| formula | case | functional | remark | segregation energy from an interstitial site in bulk MoSi2 (negative if bound) (most stable site) [eV] |
|---|---|---|---|---|
| interstitial B atom at the MoSi2(110) (tetragonal) / Ru(0001) coincidence heterointerface | one impurity atom per 1.24 nm², near-coincidence match of 7:19 surface cells, in-plane rotation 4.2°, misfit accommodated by straining the ruthenium 1.6% and 1.3% | RPBE | not checked against measurements; an idealized interface, with no sites tried inside the Ru | -1.68 |